Calculated properties

| crystal | symmetry | functional | remark | result |
|---|---|---|---|---|
| Ca5GeSe6 | C2/m, #12 | r2SCAN+rVV10 | - | mean phonon frequency (Ca) 179 cm-1; mean phonon frequency (Ge) 85 cm-1; mean phonon frequency (Se) 126 cm-1 |
| Ag2GeTe2Se | Cmc2_1, #36 | r2SCAN+SOC | The undoped crystal's own electrons and holes change the coefficient by 10 μV/K or more up to 10¹⁸ per cm³ at 300 K, up to 10¹⁹ at 600 K and up to 10²⁰ at 900 K, and the second set's often at heavier doping and lower temperature too. Those values, of which some even have their sign reversed, hang on the gap, and on giving electrons and holes the same relaxation time. r2SCAN usually makes a gap too narrow. HSE06 gives these bands a gap of 0.53 eV | undoped conductivity over relaxation time (c, 300 K) 0.12 ×10¹⁸ per Ω m s; undoped conductivity over relaxation time (c, 600 K) 1.1 ×10¹⁸ per Ω m s; undoped conductivity over relaxation time (c, 900 K) 2.7 ×10¹⁸ per Ω m s |
| BaTb2O4 | Pnma, #62 | r2SCAN meta-GGA | - | mean on site force constant (Ba) 118 N/m; mean on site force constant (Tb) 227 N/m; mean on site force constant (O) 133 N/m |
| augelite (Al2(PO4)(OH)3) | - | r2SCAN meta-GGA | has imaginary modes | most imaginary phonon frequency -47 cm-1; highest phonon frequency 3729 cm-1; highest longitudinal phonon frequency at gamma 3729 cm-1 |